Compound	Symmetry	Case	Theory	Remark	Result
4H-silicon carbide	-	F-Si pair (F_i–Si_C), hexagonal C site, spin moment 0 μB in charge state +1 and 1 μB in charge state 0, metastable in charge state +1	HSE06	one charge is never the lowest (negative U); such values missed their lab check	relaxation energy (charge +1, from the geometry of charge 0) 1.53 eV
gallium arsenide	-	Ru interstitial (Ru_i), total magnetic moment 1 μB for q = +1 and 2 μB for q = 0	HISS	such values missed their lab check	relaxation energy (charge +1, from the geometry of charge 0) 0.20 eV; Huang Rhys factor (charge +1, from the geometry of charge 0) 14; effective phonon energy (charge +1, along the +1/0 configuration coordinate) 14 meV; relaxation energy (charge 0, from the geometry of charge +1) 0.19 eV; Huang Rhys factor (charge 0, from the geometry of charge +1) 13; effective phonon energy (charge 0, along the +1/0 configuration coordinate) 14 meV
cubic scandium oxide	#206	missing O atom (VO), total magnetic moment 0 μB for q = +2 and 1 μB for q = +1	HISS	such values missed their lab check	relaxation energy (charge +2, from the geometry of charge +1) 1.22 eV; Huang Rhys factor (charge +2, from the geometry of charge +1) 25; effective phonon energy (charge +2, along the +2/+1 configuration coordinate) 43 meV; relaxation energy (charge +1, from the geometry of charge +2) 1.22 eV; Huang Rhys factor (charge +1, from the geometry of charge +2) 24; effective phonon energy (charge +1, along the +2/+1 configuration coordinate) 44 meV
monoclinic hafnium oxide	-	H-Ti pair (H_i–Ti_Hf), net spin moment: 0 μB for charge +1, 1 μB for charge 0, metastable defect configuration for charge +1	DD-r2SCAN	such values missed their lab check	relaxation energy (charge +1, from the geometry of charge 0) 1.06 eV; Huang Rhys factor (charge +1, from the geometry of charge 0) 19; effective phonon energy (charge +1, along the +1/0 configuration coordinate) 48 meV; relaxation energy (charge 0, from the geometry of charge +1) 1.10 eV; Huang Rhys factor (charge 0, from the geometry of charge +1) 21; effective phonon energy (charge 0, along the +1/0 configuration coordinate) 46 meV